Simulation summary

[PBEsol on rescaled r2SCAN geometries] CoSi (No. 198), free-standing 0.62 nm thick (110) film, 12-layer slab, both surfaces Si-terminated, cut 0.58 Å above the underlying Co/Si layer, ordered Cl overlayer at 3.7 atoms/nm² on the upper surface only (remark: functionals differ widely on its moments): largest atomic magnetic moment = 0.28 μB, lowest atomic magnetic moment (negative if opposed to the largest) = 0.00 μB, net sum of the atomic magnetic moments (per 17-atom cell) = 0.64 μB
[rev-vdW-DF2] bare Ru(0001), band of the torsion of CH3 bonded to N (mixed with the skeletal bend at N bonded to two C, Hf and Ru; rock of CH3 bonded to N; the higher in wavenumber of 2 such; one mode per cell) at the reacting site after the step Hf(NMe2)4 → Hf(NMe2)3* + NMe2*, 1.0 nm² cell (remark: not checked against measurements; the product may have lower forms): infrared intensity (per cell, field normal to the surface) = 0.7 km/mol
[rev-vdW-DF2] CH2CH2OH* on Ir(111) at an acac precoverage of 3.1 nm⁻², 1.61 nm² cell, acac: acetylacetonate (remark: this method missed its lab check on clean surfaces; the layer rearranges into a lower form than its reference; the layer has a lower arrangement that the search missed; the search may have missed a lower arrangement of the layer): formation energy (against CH4(g), H2O(g) and H2(g)) = 1.94 eV
[optB88-vdW//rev-vdW-DF2] NHN adsorbed on Rh(100) (remark: the same calculation in rev-vdW-DF2 missed its lab check): formation energy (against NH3(g) and H2(g)) = 0.74 eV
[r²SCAN] zincblende SiGe, Au(Si), chemically ordered alloy, total spin moment of 0 μ_B in the -1 charge state and 1 μ_B in the -2 charge state (remark: the spin is unsure; the same atoms are lower as another defect; one charge would lose its carrier to a band; this method missed its lab check): transition level above valence band (-1/-2) = 0.79 eV, transition level below conduction band (-1/-2) = -0.02 eV
[r2SCAN+rVV10] fluorine-terminated silicon (110) with one Si-F bond per top-layer atom, etch step (*Si)(*SiF)SiF2 + H(g) → (*SiF)SiHF2 + *Si• (H• breaking the Si-Si back bond; once the site has reacted with 1 F2), supercell cross-section 1.25 nm²: length of the new Si-H bond in the product = 1.47 Å
[HSE06-D3(BJ)//r2SCAN+rVV10] otherwise H-terminated Ge(001)-(2×1), reaction PH2C(CH3)3(g) → PH2* + C(CH3)3* (dissociative adsorption) at the two atoms of one dimer (bare Ge and bare Ge), periodic surface cell, 2.56 nm² (remark: not checked against measurements): adsorption energy before reaction (negative if bound) = -1.67 eV, reaction energy (from the separated reactants to the product) = -2.22 eV
[TASK on r2SCAN geometries] Li-substituted ZnTe (F-43m, Zn-site dopant fraction 6.25%, dopant concentration 1.1×10²¹ cm⁻³), regular array of uncharged dopant atoms, r2SCAN+rVV10-optimized cell of the undoped host, spin-orbit effects omitted (remark: not checked against measurements): number of free holes per dopant = 1
[r²SCAN] amorphous oxide of Ga and Zn in the atomic ratio 5:1, Ga atom (bonded to 4 O; 2.62 Å from the defect) (the lower in coupling of 2 such) at interstitial H (charge -1; as H on metal; nearest metals Zn at 1.7 Å, Ga at 1.7 Å, Ga at 2.6 Å, Ga at 2.6 Å and Ga at 3.3 Å) (remark: such values missed their lab check; a learned potential made the glass; usually not the lowest form at this charge): quadrupole coupling C_Q of ⁷¹Ga = -19.5 MHz, field-gradient asymmetry η = 0.62
[ωB97M-V/C-PCM//B3LYP-D4] Si–O bond cleavage in Si(OSiH3)2F-OSiH3 (a cluster model of SiO2) by OH⁻ in aqueous solution, associative pathway, 3 additional explicit waters, etchant concentration 1 mol/L (remark: this method missed its lab check; no saddle was found, so a constrained structure stands in for it): Gibbs energy of the first transition state relative to the separated reactants (Si-O forms, 25 °C) = 36.8 kJ/mol
[r2SCAN with half a core hole] amorphous In-Ga oxide (In:Ga = 2:1), O atom (neighbours In at 2.05 Å (which has 4 O), Ga at 2.16 Å (5 O), In at 2.19 Å (5 O), In at 2.53 Å (6 O)), defect-free, quenched sample 6, 1 eV broadening, energy scale calibrated to ZnO's measured peak (remark: such values missed their lab check; a learned potential made the glass): onset of the O K-edge absorption (where the cross-section reaches 0.25 Mb) = 531.10 eV, centroid of the O K-edge absorption (over 528 to 548 eV) = 538.20 eV, peak energy of the O K-edge absorption (1st of 4 peaks) = 533.3 eV, peak energy of the O K-edge absorption (2nd of 4 peaks) = 536.5 eV, peak energy of the O K-edge absorption (3rd of 4 peaks) = 540.5 eV, peak energy of the O K-edge absorption (4th of 4 peaks) = 547.0 eV
[RPBE//r2SCAN+rVV10] clean Si(001)-(2×1) under +3.0% biaxial strain, neutral Sn atom on Si's site, periodic surface cell, 2.51 nm² (remark: r2SCAN+rVV10 missed its lab check): segregation energy from the ninth atomic layer to the top atomic layer (negative if favourable) = -0.96 eV, segregation energy from the ninth atomic layer to the second atomic layer (negative if favourable) = -0.33 eV, segregation energy from the ninth atomic layer to the third atomic layer (between the dimer rows) (negative if favourable) = -0.38 eV, segregation energy from the ninth atomic layer to the third atomic layer (under a dimer row) (negative if favourable) = -0.09 eV, segregation energy from the ninth atomic layer to the fourth atomic layer (between the dimer rows) (negative if favourable) = -0.26 eV, segregation energy from the ninth atomic layer to the fourth atomic layer (under a dimer row) (negative if favourable) = 0.12 eV